Simulation summary

At the PBE0-D3(BJ) level, the gas-phase reaction Hf(NHtBu)4 → Hf(NHtBu)3 + NHtBu shows a r(Hf-N), leaving ligand, reactant geometry of 2.042 Å, a Σ(Wiberg-Mayer bond orders) to the leaving ligand of 0.98, a relaxed stretching force constant of the bond being broken of 288 N/m, a net charge on the dissociating ligand in the undissociated reactant from Bader analysis of -0.62 e and a vertical bond dissociation energy, electronic energy only of 441 kJ/mol.
According to PBE0-D3(BJ)//ωB97X-D3(BJ), cleavage of the InF2(C2H4)–F bond in gas-phase InF3(C2H4) (remark: not checked against measurements) has a bond dissociation energy (BDE) at 0 K of 4.49 eV.